compound	symmetry	system	method	remark	result	measured
SnSi5C6	Pmm2, orthorhombic	-	r²SCAN	without LO-TO splitting	top zone-centre optical mode 897 1/cm	-
SnHfO4	Cmmm, orthorhombic	(001) biaxial strain, ε = -4.5%	PBEsol	without LO-TO splitting	top zone-centre optical mode 843 1/cm	-
Al3W8B	P422, tetragonal	-	HSE06	-	bulk modulus B 273 GPa	-
In2Ga5N7	R3m	-	HSE06	-	CBM effective mass 0.17 m0	-
Sn2Zn2Se3Te	C2	-	PBEsol	-	D_calc 5.907 g/cm3; ⟨d_NN⟩ 2.575 Å; unit cell dimension a 13.25 Å; cell parameter along the b axis 4.676 Å; length of lattice vector c 6.886 Å; cell angle beta (conventional cell) 105.1 deg	-
RuNb2	P4/mmm, tetragonal	-	optB86b-vdW	-	N(E) within ~0.2 eV of E_F 0.911 states/eV per atom	-
CrB-type YGe	-	-	r²SCAN	-	average volume per atom 22.7 A^3/atom	-
rock-salt SrO	Fm-3m, cubic	-	AFQMC	-	bulk modulus B 92 GPa	bulk modulus = 91 GPa
TiW4C5	P-6m2, hexagonal	-	r²SCAN-L	-	calculated band-gap energy 0.00 eV	-
AuBa2O2F	R-3m, rhombohedral	-	DD-RSH-CAM	-	calculated direct gap E_g,dir 5.088 eV	-
W4GeSi7	P4mm, tetragonal	-	r²SCAN	-	calculated band-gap energy 0.00 eV	-
full-Heusler AuBa2Sb	-	(001) biaxial strain, ε = +1.5%	rSCAN	-	E_strained − E_unstrained 3.702 meV/atom; mean in-plane normal stress in the tension-positive convention 1.116 GPa	-
Ga6InP7	Imm2, orthorhombic	-	r²SCAN	-	lowest Γ-point phonon frequency excluding acoustic modes (imaginary reported as negative) 60.49 1/cm; mean electronic dielectric constant ε_∞ 9.465; static refractive index n(0) averaged over directions 3.076	-
ScMgNO	P4/mmm, tetragonal	+2.4% uniaxial deformation along [001]	PET-MAD-S 1.6 (machine-learned potential)	-	average volume per atom 10.7 A^3/atom	-
Ge3S4Te2	P3m1, trigonal	at the lattice parameters of Sn3S4Te2	r²SCAN+rVV10	-	⟨d_NN⟩ 2.606 Å	-
Ru2MoWTa4	Amm2, orthorhombic	-	r²SCAN	-	electron-phonon coupling parameter 0.181; electron mean free path at 300 K 20.35 nm	-